Calculated properties

r2SCAN+rVV10 run on Hf3Cl10 in P-1 finished: mean atomic volume = 27.6 A^3/atom